Computed values

compound	symmetry	system	theory	mean radial displacement of the defect's first coordination shell (positive outward) [angstrom]	largest atomic shift in the host crystal [angstrom]
Pb2SSe	No. 166	neutral V_Se, calculated in a cell of 28 atoms	DFT (PBEsol)	-0.087	0.094
WNbS3Se	No. 156	neutral V_S (site 3 of 3), calculated in a cell of 24 atoms	PBE+D3(BJ)	-0.044	0.048
Ti-Nb-Mo-Al compound Ti2NbMoAl12	No. 47	neutral V_Al (site 3 of 6), calculated in a cell of 32 atoms	DFT (PBEsol)	-0.055	0.167
NbMoPd2Si2 (niobium molybdenum palladium silicide)	No. 31	neutral V_Si (next to 2 Mo, 3 Nb and 4 Pd), calculated in a cell of 24 atoms	DFT (PBE)	-0.066	0.190
C15 V2Zr	No. 227	neutral Zr_V, calculated in a cell of 24 atoms	r2SCAN meta-GGA	0.160	0.167
Hf3ZrO8 (hafnium zirconium oxide)	No. 38	neutral V_Hf (site 1 of 2), calculated in a cell of 24 atoms	DFT (PBEsol)	0.064	0.304
GaIn6P7 (gallium indium phosphide)	No. 160	neutral V_P (site 2 of 7), calculated in a cell of 42 atoms	DFT (PBEsol)	-0.316	0.380
InAlSb2	P-4m2	neutral Sb-on-Al antisite, under +1% of biaxial strain in the (001) plane, 32-atom cell	DFT (PBEsol)	0.251	0.252